Calculated properties

Crystal, Space group, Case, Theory, Remark, Result
monoclinic gallium oxide, -, "As_i, at the energy minimum of the migration path", r2SCAN, a rival form or path lies close; not checked against measurements, relaxation volume in charge state +3 with the Fermi level at the valence band maximum 20.9 Å^3; relaxation volume in charge state +3 with the Fermi level at the conduction band minimum 42.6 Å^3
LaF3 (bulk), P-3c1, etch reaction LaF3(s) + 2 NMe3(g) → LaF3(NMe3)2(g), rev-vdW-DF2//r2SCAN+rVV10, only r2SCAN+rVV10 has a lab check's verdict, overall reaction energy per removed atom 2.01 eV
"Si(100)-(2×1), with one OH and one H on each dimer, and every OH on the same side of the row", -, "Hf atom (in C9H24HfN3; bonded to 3 N, and to O of the surface) of the adsorbed product of the step O-H* + Hf(NEtMe)4 → O-Hf(NEtMe)3* + HNEtMe, coverage 0.85 per nm²", r2SCAN ΔSCF on r2SCAN+rVV10 geometries, "its lab check passed, but had no case like this; its calibration, in a metal, may not carry over; the product may have lower forms; less sure, as electrons probably drifted into a level that the hole pulls down; less sure for a transition metal in a compound", "E_B(Hf 4f7/2) (adsorbate-free surface E_vac = 0, calibrated to one experimental line) 20.06 eV"
substitutional W on an In site near the amorphous HfO2/amorphous In3GaZn2O8 interface, -, "3.0 Å deep in a-In3GaZn2O8, measured from interface 1", r2SCAN, one site in one model; one charge is only metastable; the glass itself may hold the carrier; the same calculation in HSE06 missed its lab check, thermodynamic transition level ε(+3/+2) relative to the valence band maximum of amorphous In3GaZn2O8 1.26 eV
monoclinic hafnium oxide, -, "C_O, O site in a shell of 3 Hf, mean radius 2.08 Å, charge states +3 and +2 with net moments of 1 μB and 0 μB respectively", DD-r2SCAN, it has rearranged away from the named sites; one charge is never the lowest (negative U); the spin is unsure; such values missed their lab check, "E(q = +3, R_eq of q = +2) − E(q = +3, R_eq of q = +3) 1.24 eV; Huang–Rhys factor S for relaxation in charge state +3 from the geometry of charge state +2 28; effective mode energy in charge state +3, one-dimensional +3/+2 configuration coordinate 39 meV; E(q = +2, R_eq of q = +3) − E(q = +2, R_eq of q = +2) 1.15 eV; Huang–Rhys factor S for relaxation in charge state +2 from the geometry of charge state +3 28; effective mode energy in charge state +2, one-dimensional +3/+2 configuration coordinate 36 meV"
gaseous NFBr2⁺, -, "doublet, cation of: dibromofluoroamine", ωB97X-D3(BJ), -, ZPE 0.195 eV
ZrB2, P6/mmm, Ni migration by the interstitial mechanism, PBEsol on r2SCAN geometries, not checked against measurements; may not be converged with the cell's size, "solution energy at the highest saddle point, relative to bulk Ni 7.35 eV"
amorphous In-Ga-Zn-O (In:Ga:Zn = 4:2:3), -, "In atom (neighbours O at 2.10, 2.13, 2.14, 2.28 and 2.37 Å; H at 1.91 Å; nearest metal Ga at 3.04 Å; 1.91 Å from the defect) at an O vacancy holding one H (charge -1; as H on metal; the missing O was bonded to 3 In and 1 Zn; nearest metals In at 2.2 Å, In at 2.2 Å, Zn at 2.3 Å, In at 2.3 Å and Ga at 3.2 Å)", HSE06 on r2SCAN geometries, "such values missed their lab check, which had only other elements; a learned potential made the glass; it may ionize in a larger cell; metals trap two of the electrons, and in HSE06 such forms are almost never as stable as charge +1", ¹¹⁵In quadrupole coupling C_Q (eQV_zz/h) 191 MHz; EFG asymmetry parameter η 0.50